Calculated properties

With r²SCAN, we obtain for the calcium–silicon complex (CaLa–SiAl) in rhombohedral AlLaO3 (charge state 0, C1 symmetry) an average distance between the defect Si atom and 6 neighboring O atoms of 1.814 Å and a net μ_spin of 0 μ_B.